{"compound": "monoclinic TiSr2K4P4", "space_group": "Cc, monoclinic", "method": "r²SCAN+rVV10", "volume [Å³ per atom]": 29.6}
{"compound": "orthorhombic TmTl2F5", "space_group": "Immm, orthorhombic", "method": "r2SCAN", "mean Bader charge (Tl) [e]": 0.87, "mean Bader charge (Tm) [e]": 2.35, "mean Bader charge (F) [e]": -0.82}
{"compound": "Ag2PbSiS4", "space_group": "I222", "method": "r2SCAN", "calculated least direct gap with spin-orbit coupling [eV]": 0.28}
{"compound": "tetragonal Al5RhSr", "space_group": "P4/mmm, tetragonal", "method": "r2SCAN", "formation energy [eV per atom]": -0.39}
{"compound": "monoclinic Mg2K2SeS2", "space_group": "C2/m, monoclinic", "method": "HSE06", "calculated least direct gap [eV]": 2.78, "calculated band gap with spin-orbit coupling [eV]": 2.72}
{"compound": "triclinic C7H5ON", "space_group": "P-1, triclinic", "method": "HSE06", "calculated band gap [eV]": 4.06}
{"compound": "C2H7N4NaO2", "space_group": "Pnma", "method": "r²SCAN+rVV10", "density [g/cm³]": 1.70}
{"compound": "tetragonal GaPt2Ti3", "space_group": "P4/mmm, tetragonal", "method": "r2SCAN", "interband ε2 (0.5 eV)": 44, "interband ε2 (0.75 eV)": 29, "interband ε2 (1 eV)": 32, "interband ε2 (1.25 eV)": 36, "interband ε2 (1.5 eV)": 33, "interband ε2 (2 eV)": 25}
{"compound": "trigonal SnCrLiF6", "space_group": "P312, trigonal", "method": "HSE06", "calculated least direct gap [eV]": 4.68, "calculated band gap with spin-orbit coupling [eV]": 4.28}
{"compound": "rhombohedral RuTlCs2I6", "space_group": "R-3, rhombohedral", "system": "99Ru Mössbauer parameters", "method": "r²SCAN+rVV10", "isomer shift against Ru metal (Ru) [mm/s]": -0.75, "quadrupole coupling (Ru) [mm/s]": 1.32, "field gradient Vzz (Ru) [×10²¹ V/m²]": 17.0, "field gradient's asymmetry (Ru)": 0.16}
{"compound": "Mg3IrAg2In3", "space_group": "P-62m", "method": "r2SCAN", "states at the Fermi level [per eV per atom]": 0.29}
{"compound": "orthorhombic Cu6Y2Sr2Ba2O13", "space_group": "Fmm2, orthorhombic", "method": "r²SCAN shifted to the HSE06 gap", "calculated onset above band gap [eV]": 0.17, "onset of direct absorption at 10 per μm [eV]": 2.71, "direct absorption at 589 nm [per μm]": 0.00, "efficiency of an ideal solar cell 0.5 μm thick by direct absorption [%]": 15.3}